Calculated properties

RPBE//rev-vdW-DF2 predicts that Al(CH$_{3}$)$_{3}$(a) + RhF$_{6}$(a) → Al(CH$_{3}$)$_{3}$F(a) + RhF$_{5}$(a) on a Rh(111) surface (remark: this method puts whole depositions too far uphill; a bond is so stretched that an adsorbate may be little more than its pieces; a pose with a barely broken bond is lower) has a ΔE$_{rxn}$ (species adsorbed separately) of -1.26 eV.
RPBE//rev-vdW-DF2 gives SiI transfer from adsorbed cyclo[C(CH$_{2}$CH$_{3}$)(SiI)CHCHCHCH] to the Ru/Si-terminated (110) surface of CsCl-type RuSi to leave adsorbed EtCp (remark: not checked against measurements) a ΔE$_{rxn}$ (species adsorbed separately) of 0.05 eV.
optB88-vdW//r2SCAN+rVV10 gives the reaction O-H* + Hf(MeCp)2Me(OMe) → O-Hf(MeCp)2Me* + MeOH (Hf(MeCp)2Me(OMe) = methoxo(methyl)bis(methylcyclopentadienyl)hafnium) at a full inhibitor layer of butylphosphonic acid (bound by BuPO3H2 + OH* → PC4H10O3* + H2O; 3.4 per nm²) on amorphous SiO$_{2}$ with 4.1 OH per 100 Å² of surface (1.45 nm² surface unit cell) (remark: not checked against measurements; one patch of a glass that a learned potential made; the separated products may be too high; the slab has a lower form) an E(separated products) − E(separated reactants) of 1.99 eV.
r2SCAN+rVV10//rev-vdW-DF2 gives the elementary step C$_{2}$H$_{5}$* + * → CH$_{3}$* + CH$_{2}$* on Si-terminated TaSi$_{2}$(10$\bar{1}$2) (remark: not checked against measurements; the surface itself rearranges) a ΔE$_{rxn}$ (species adsorbed separately) of -0.14 eV.